Simulation summary

At the optB88-vdW level, ordered Sn₀.₆Si₀.₂Ge₀.₂ in R3m, #160 shows an energy relative to the composition-weighted average of Sn₃Ge₂ and Sn₃Si₂ in their R3m forms of 4.628 meV/atom.